First-principles data

Q: What does r2SCAN+rVV10 give for cotunnite (PbCl2) (remark: without LO-TO splitting)?
A: The highest phonon wavenumber at q = 0 (without LO–TO splitting) is 226 1/cm.

Task: estimate the PBE result for NbBe2B2 (I4/mmm) (compare: mixture).
Answer: PBE band gap 0.00 eV

Q: What does r²SCAN give for HfWC2 (P6_3/mmc)?
A: The total magnetic moment per atom is 0.00 Bohr magnetons per atom.

Q: What does r2SCAN+rVV10 give for Cd2OBr2 (P3m1)?
A: The volume per atom is 23.1 Å³/atom.

Task: estimate the a learned potential, which relaxed it where DFT didn't result for NaPt2SiP (I4mm).
Answer: MLIP-relaxed volume 16.22 Å³/atom, formation energy after relaxation with a machine-learned potential only -0.490 eV/atom and distance to the convex hull for the structure optimised solely with a machine-learnt potential 138 meV/atom

Task: estimate the r²SCAN result for SmMn3Sb3 (Cmcm) (remark: 4f moments left out).
Answer: total magnetic moment per atom 0.00 Bohr magnetons per atom

Q: What does a calculation of effective masses (r2SCAN on HSE06's structure, without spin-orbit coupling) give for Li3Cd2InS4 (P-3m1)?
A: The smallest principal effective mass of holes is 0.27 m0, the largest principal effective mass of holes is 3.79 m0, the VB1–VB2 splitting at the VBM is 0.87 eV, the smallest vertical gap to the next band up among states near the conduction band edge is 0.71 eV and the min[E_VB1(k) − E_VB2(k)] for the top two valence bands near the VBM (r2SCAN) is 0.77 eV.

Task: estimate the r²SCAN result for Ca5(BO3)3F (Cm).
Answer: density ρ 2.91 g cm⁻³, formation energy ΔEcp relative to the most competing phases 4 meV/atom and cohesive energy 6.31 eV/atom

Q: What does LDA give for MgMnS4 (P21/c)?
A: The TDDFT absorption depth at 30.4 nm is 138.9 nm, the TDDFT absorption depth at 58.4 nm is 16.9 nm, the 30.4 nm reflectivity calculated with time-dependent DFT is 0.23 %, the 58.4 nm reflectivity calculated with time-dependent DFT is 11.7 % and the ratio of the absorption depth at 30.4 nm to that at 58.4 nm is 8.2.

Task: estimate the r²SCAN result for LiCa2PdH6 (P4/mmm).
Answer: total magnetic moment per atom 0.00 Bohr magnetons per atom

Q: What does r2SCAN, from the Fermi surface give for IrIn3 (P4_2/mnm)?
A: The ⟨ħω_p⟩ is 2.12 eV.

Task: estimate the HSE06 result for Ca2ZnN2 (I4/mmm).
Answer: hole density-of-states effective mass (HSE06) 1.45 m0, HSE06 hole effective mass along the lightest direction 0.78 m0, maximum effective mass of holes over all directions with the HSE06 hybrid functional 3.59 m0, smallest HSE06 direct gap between the top two valence bands near the band edge 0.02 eV, assured valence-band Fermi surface complexity factor Nv*K* from HSE06 1.6 and assured DOS mass md* for holes from HSE06 1.45 m0